DFT results

MgAg2Zn (Fm-3m) by r2SCAN with spin–orbit coupling (remark: not checked against measurements) => Fermi surface area (both spin channels included) 34.5 Å⁻², average carrier speed at the Fermi level 14.3 ×10⁵ m/s, density of states at the Fermi level 0.252 states/(eV atom)